First-principles data

| formula | symmetry | system | theory | net magnetization [μB/atom] |
|---|---|---|---|---|
| Mn2Co5 | C2/m | - | DFT-r2SCAN | 2.3 |
| NpO2 | Fm-3m | (110) surface, 3.8 Å film | DFT-HSE06 | 1.0 |
| Ca2MnI6 | P-31m, No. 162 | nanosheet, thickness 1 layer | DFT (LDA) | 0.6 |
| Ru4FeGa5 | P4/mmm, No. 123 | (110) slab, 6.3-Å-thick slab | DFT-r2SCAN | 0.4 |